First-principles data

[PET-OMAD-S (machine-learned potential)] ordered Ta0.5Nb0.5 [P4/nmm, #129], -2% biaxial strain in the (001) plane: strain energy = 6.470 meV atom⁻¹, ⟨σ∥⟩ (tension positive) = -3.271 GPa